- Ge [P-3m1, #164]: r²SCAN net magnetic moment μ 0.00 μB/atom
- calcium yttrium hydride (CaY2H4) [P-3m1, #164]: r²SCAN net magnetic moment μ 0.24 μB/atom